Computed values

crystal; symmetry; system; theory; remark; result
RuPd5; P-62m; -; LDA; -; density of states N(E) averaged over approximately E_F ± 0.2 eV 1.925 states/eV per atom
V2Ag3Zn; P4/mmm; on the lattice of V2Pt3Zn; HSE; -; density of states N(E) averaged over approximately E_F ± 0.2 eV 0.606 states/eV per atom
Ta3Pt4Cu; Pmmm; on the lattice of Ta3Ru4Cu; HISS; -; density of states N(E) averaged over approximately E_F ± 0.2 eV 0.490 states/eV per atom
TiNbCoAl5; P4/mmm; -; r2SCAN+rVV10; -; density of states N(E) averaged over approximately E_F ± 0.2 eV 0.525 states/eV per atom
Pd5AlGe; P4/mmm; -; LDA; -; density of states N(E) averaged over approximately E_F ± 0.2 eV 0.351 states/eV per atom
CoPdSi; F-43m; on the lattice of IrPdSi; HSE; -; "density of states N(E) averaged over approximately E_F ± 0.2 eV 0.435 states/eV per atom; spin polarization near the Fermi level -11.47 %; largest single-site spin moment (m_max) 1.778 Bohr magnetons"
Ca2RuZn6; P-3m1; -; SOGGA; -; density of states N(E) averaged over approximately E_F ± 0.2 eV 0.397 states/eV per atom
HfTi2C; Cmmm; -; LDA; -; "density of states N(E) averaged over approximately E_F ± 0.2 eV 0.809 states/eV per atom; average electron speed at the Fermi level 2.856 10⁵ m/s"
LaCuSb2; P4/nmm; -; r²SCAN; doubtful; density of states N(E) averaged over approximately E_F ± 0.2 eV 0.262 states/eV per atom
Y3Zr; Pmm2; -; optB88-vdW; -; "density of states N(E) averaged over approximately E_F ± 0.2 eV 1.727 states/eV per atom; average electron speed at the Fermi level 2.124 10⁵ m/s"
HfPtNiCu; Pmmm; -; HSE03; -; "density of states N(E) averaged over approximately E_F ± 0.2 eV 0.541 states/eV per atom; average electron speed at the Fermi level 4.013 10⁵ m/s"
HfCo3; Pm-3m; -; LDA; -; "density of states N(E) averaged over approximately E_F ± 0.2 eV 1.454 states/eV per atom; average electron speed at the Fermi level 2.437 10⁵ m/s; spin polarization near the Fermi level -19.41 %; largest single-site spin moment (m_max) 0.225 Bohr magnetons"